DFT results

Calculations on the 99Ru nuclear gamma resonance (NGR) spectrum of Ru<sub>3</sub>Rh [P6<sub>3</sub>/mmc, hexagonal] with r²SCAN yield an isomeric shift of ruthenium referred to Ru metal of -0.01 mm/s, a Ru quadrupole coupling constant of 0.05 mm/s, an electric field gradient V<sub>zz</sub> at Ru of 0.60 ×10²¹ V/m² and a ruthenium electric field gradient (EFG) asymmetry parameter of 0.51.

With r²SCAN, we obtain for the 99Ru Mössbauer spectrum of Y3CoRu2 [P4/mmm] an isomeric shift of ruthenium referred to Ru metal of -0.16 mm/s and a Ru quadrupole coupling constant of 0.07 mm/s.